Computed values

AsO₆PbV (P312, No. 149), (112̄0) surface plane, 5.0-Å-thick slab
functional: PBEsol
surface energy: 0.31 J/m2